Computed values

Task: estimate the HSE06 result for ZrAgGa2 in P4/mmm.
Answer: lowest ω_opt(Γ) (< 0 if imaginary) 93.50 cm-1

Task: estimate the PBEsol result for SrMgCuGa in R3m.
Answer: lowest ω_opt(Γ) (< 0 if imaginary) 82.88 cm-1, basal-plane ρe-ph at 300 K 18.48 μΩ cm, phonon-induced electrical resistivity in the c direction at 300 K 57.48 μΩ cm, total EPC strength λ 0.474 and electron MFP at 300 K 6.397 nm

Q: What does HSE12s give for CoNi2Cu in P4/mmm (on the lattice of CoPt2Cu) (remark: doubtful: the run may have ended in a false, metastable or unconverged electronic or spin state)?
A: The lowest ω_opt(Γ) (< 0 if imaginary) is -174.4 cm-1.

Task: estimate the r2SCAN result for ZrSiO4 in I41/amd (+1.5% biaxial strain in the (110) plane).
Answer: lowest ω_opt(Γ) (< 0 if imaginary) 146.7 cm-1, ε∞ (isotropic average) 3.903 and isotropically averaged refractive index n(λ → ∞) 1.976
In experiments on unstrained ZrSiO4 (zircon, I41/amd), the electronic permittivity is 3.84 (above 10^12 Hz) and the refractive index is 1.92 (at 589 nm, 293 K).